Simulation summary

1. La3YGa4 (P4/mmm), neutral Ga-on-La antisite (8-fold site), 32-atom cell, from the pure elements: PET-OMat-S (machine-learned potential) formation energy E_f 0.9 eV
2. Ba2In3Ga4Sn (P-4m2): r2SCAN meta-GGA electronic density of states near the Fermi level (within about 0.4 eV) 0.312 states/eV per atom
3. cubic Al1 Cr1 Fe1 Hf1 (No. 216), (110) surface plane, 4.3 Å film: DFT (PBEsol) surface energy σ 2.2 J m⁻²
4. orthorhombic Ru6 V5 Zn1 (No. 65): SG4 electronic density of states near the Fermi level (within about 0.4 eV) 1.081 states/eV per atom
5. monoclinic F6 In1 Ti1 Tl1 (No. 8), (010) surface plane, 9.1 Å film: r2SCAN meta-GGA electron affinity (EA) 4.0 eV
6. Ti6Co7 (R-3m): MACE-MPA-0 (machine-learned potential) bulk modulus 165 GPa
7. trigonal Al1 Co1 (No. 156), (11-20) surface plane, 6.7 Å film: HSE03 electronic density of states near the Fermi level (within about 0.2 eV) 0.263 states/eV per atom, spin polarization near the Fermi level 11.58 %, maximum local spin moment 2.108 Bohr magnetons
8. monoclinic Bi3 In1 Sb2 Te9 (No. 8): OFR2 calculated minimum direct band gap 0.620 eV
9. Rb2Al2SeS3 (P1): r2SCAN meta-GGA V/N 29 Å³/atom
10. CuGeAsSe (R3m), neutral Cu-on-As antisite, 28-atom cell, from the pure elements: r2SCAN meta-GGA formation energy E_f 1.1 eV
11. orthorhombic Cu1 Ga3 La2 Zn4 (No. 21), Ag substitutional on Zn (site 3 of 3), 1 in 12: HSE06 hybrid DFT electronic density of states near the Fermi level (within about 0.4 eV) 0.359 states/eV per atom
12. monoclinic Ir6 Mn1 Ti5 (No. 10), Ta substitutional on Ti (next to 8 Ir and 4 Ti), 1 in 10: DFT-LDA (remark: not the ground state) electronic density of states near the Fermi level (within about 0.4 eV) 0.830 states/eV per atom, spin polarization near the Fermi level -10.72 %, total magnetization of the cell 7.072 Bohr magnetons, maximum local spin moment 3.215 Bohr magnetons